{"compound": "α-In2Se3-type monolayer of AlGaSSe2 with Se-Al-S-Ga-Se stacking from the bottom", "system": "polar AbBaC form in the polar form's cell, polar form meaning the one with the fourfold metal on the bottom side", "method": "LDA", "remark": "not checked against measurements", "relative energy with respect to the polar structure [meV per 5-atom cell]": 3.87}
{"compound": "α-In2Se3-type monolayer of AlInSe2Te with Se-Al-Te-In-Se stacking from the bottom", "system": "polar form = fourfold metal below, reversed form = fourfold metal above, evaluated at the polar form's lattice", "method": "PBEsol", "remark": "not checked against measurements; the gap closes away from the polar form, so it's sensitive to the k-mesh; the polar form is unstable", "relative energy with respect to the polar structure [meV per 5-atom cell]": -154.60}
{"compound": "an α-In2Se3-type monolayer of AlGaTe3 (Te-Al-Te-Ga-Te from the bottom)", "system": "the polar form is the one with its fourfold metal below, in a form with the polarity reversed, on its own relaxed lattice", "method": "r²SCAN+rVV10", "remark": "not checked against measurements; the gap closes away from the polar form, so it's sensitive to the k-mesh; the polar form is unstable", "relative energy with respect to the polar structure [meV per 5-atom cell]": -360.89}
{"compound": "an α-In2Se3-type monolayer of Ga2SeTe2 (Se-Ga-Te-Ga-Te from the bottom)", "system": "the polar form is the one with its fourfold metal below, in a form with sixfold metals and the middle anion centred (AbCaB), on the polar form's lattice", "method": "PBEsol", "remark": "not checked against measurements; rough, as the gap is nearly or fully closed; the gap closes away from the polar form, so it's sensitive to the k-mesh", "relative energy with respect to the polar structure [meV per 5-atom cell]": 127.90}
{"compound": "α-In2Se3-type monolayer of GaInSe2Te with Se-Ga-Te-In-Se stacking from the bottom", "system": "vs. polar structure (tetrahedral metal below), AbCaB phase with octahedral metals and centred middle anion, lattice relaxed separately", "method": "PBEsol", "remark": "not checked against measurements; rough, as the gap is nearly or fully closed; the gap closes away from the polar form, so it's sensitive to the k-mesh", "relative energy with respect to the polar structure [meV per 5-atom cell]": 73.77}
{"compound": "monolayer In2SeTe2 in the α-In2Se3 structure with atomic sequence Te–In–Se–In–Te from bottom to top", "system": "AbCaB form, metals in octahedral sites and middle anion centred, fixed polar-phase cell", "method": "LDA", "remark": "not checked against measurements; the gap closes away from the polar form, so it's sensitive to the k-mesh", "relative energy with respect to the polar structure [meV per 5-atom cell]": 265.99}